Calculations on a Ga atom (neighbours O at 1.78, 1.88, 1.89 and 1.92 Å; nearest metal Ga at 2.97 Å; 2.87 Å from the defect) at interstitial H (charge +1; as a hydroxyl; nearest metals Ga at 2.3 Å, Ga at 2.6 Å, In at 2.7 Å, Ga at 2.9 Å and Ga at 3.1 Å) in a-InGaZnO₄ at a low density of 4.75 g/cm³ with LAK on r2SCAN geometries (remark: such values missed their lab check; a learned potential made the glass; includes a lasting rearrangement of the glass) yield a nuclear quadrupole coupling constant C_Q of ⁷¹Ga of -21.0 MHz and an electric field gradient asymmetry parameter of 0.21.